low-density non-crystalline InGaZnO4 (mass density 5.24 g/cm³), O atom (bonded to 2 Ga and 1 Zn at 1.83 to 2.01 Å), pristine structure from quench run 7 by DFT-r2SCAN (remark: such values missed their lab check; a learned potential made the glass) => ¹⁷O C_Q 5.05 MHz, electric field gradient asymmetry parameter 0.28
amorphous In-Ga oxide (In:Ga = 3:1), O atom (bonded to 3 In and 1 Ga at 1.93 to 2.29 Å), defect-free, quenched sample 4 by LAK on r2SCAN geometries (remark: such values missed their lab check; a learned potential made the glass) => ¹⁷O C_Q 2.48 MHz
amorphous In-Ga-Zn-O (In:Ga:Zn = 4:2:3), O atom (bonded to 1 In, 1 Ga and 2 Zn at 1.84 to 2.27 Å), pristine structure from quench run 5 by LAK on r2SCAN geometries (remark: such values missed their lab check; a learned potential made the glass) => ¹⁷O C_Q -4.39 MHz
amorphous In-Ga-Zn-O (In:Ga:Zn = 1:1:4), O atom (neighbours Ga at 1.80 Å (which has 4 O), Zn at 1.96 Å (4 O), In at 2.16 Å (5 O); 2.72 Å from the defect) at interstitial H (charge -1; as H on metal; nearest metals Zn at 1.6 Å, Zn at 1.9 Å, Zn at 2.6 Å, Zn at 2.8 Å and Zn at 2.9 Å) by HSE06 on r2SCAN geometries (remark: such values missed their lab check; a learned potential made the glass; usually not the lowest form at this charge; includes a lasting rearrangement of the glass) => ¹⁷O C_Q 4.82 MHz, electric field gradient asymmetry parameter 0.46